Calculated properties

r2SCAN+rVV10 predicts that the etch step (*O)SiF3 + Cl2(g) → *OCl + SiClF3(g) (Cl2 breaking the last Si-O back bond; once the site has reacted with 1 HF) on amorphous SiO2 with 4.1 F per nm² (at a site where one Si atom starts bonded to F at 1.56, F at 1.56, F at 1.57, O at 1.60 Å, 1.45 nm² cell) (remark: this method missed its lab check on barriers; a lower path may exist; one patch of a glass that a learned potential made; one site of one small amorphous model; the surface is metastable, as it has a lower form) has a reaction barrier with respect to the adsorbed reactant of 3.09 eV, a ΔETS (relative to the separated reactants) of 2.85 eV, an Ea,rev (from the adsorbed products) of 1.80 eV and an effective activation energy Ea,eff (largest uphill climb from any state to a later one, desorption included) of 3.09 eV.